Calculated properties

Formula & Symmetry & System & Functional & Remark & Enthalpy of formation [eV atom⁻¹] & expt. \\
\hline
Nb3Br8 & P-3m1 & sheet, 1 layer & r2SCAN+D3(BJ)-ATM & - & -1.2 & - \\
C40 TaSi2 & P6422 & - & PET-OMat-S (machine-learned potential) & - & -0.5 & formation enthalpy = -28.466 kcal/mol (298 K) \\
Ti3AlIr4Co16 & #215 & - & PBEsol & - & -0.2 & - \\
CaInGe & P63/mmc & - & rev-vdW-DF2 & - & -0.4 & - \\
MnIrCoGe & #216 & - & r2SCAN-L & doubtful: it includes the strain energy of another functional's geometry & -0.3 & - \\
Ti3Nb & #38 & - & OFR2 & doubtful: it includes the strain energy of another functional's geometry & 0.1 & - \\
ordered Ba0.2Ca0.8Te & #12 & - & r2SCAN & - & -1.9 & - \\
cementite-type Cr3C & - & - & r2SCAN & - & 0.1 & - \\